r²SCAN+rVV10 gives a surface Mo atom (bonded to 10 Mo, and to N of the adsorbate; 0.2 Å above the adsorbate-free surface's top heavy atom; one of 4 alike) beside the adsorbed product of the step Ta(NMe2)5 → Ta(NMe2)4* + NMe2* on bare Mo(110) (coverage 0.89 per nm²) (remark: the product may have lower forms) a min. Mo-Mo bond distance of 2.71 angstrom, an upper end of the Mo–Mo bond-length range of 3.21 angstrom and a distance from surface Mo to the bonded N atom of the adsorbate of 2.31 angstrom.